Simulation summary

With GFN1-xTB (tight binding), we obtain for rhombohedral GeSi$_7$ [R3] a min. optical phonon freq. at Γ (imag. as negative) of 114.9 cm^-1.

With LDA, we obtain for rhombohedral Co$_4$GeSi$_3$ [R3] (+3.6% shear strain between [0001] and [11-20]) a strain energy per atom of 5.079 meV atom⁻¹ and a shearing stress of 4.200 GPa.